DFT results

Crystal; Space group; Functional; Average volume per atom [Å³/atom]
Sr3TiTa2O9; C2/m; r2SCAN+U; 13